Simulation summary

| Compound | Symmetry | Case | Functional | Unit-cell parameter a [Å] | c [Å] | ⟨dNN⟩ (dopant site, 6-fold coordination) [Å] | Relative change in mean atomic volume [%] |
|---|---|---|---|---|---|---|---|
| Ti3TaGa2C2 | P3m1 | nitrogen incorporated on the carbon sublattice (next to 6 Ti), 1 in 8 | r²SCAN | 3.062 | 13.41 | 2.096 | -0.702 |
| ZrTiSnS6 | P3m1 | scandium incorporated on the titanium sublattice, 1 in 4 | r2SCAN+D3(BJ) | 3.615 | 17.26 | 2.559 | 0.165 |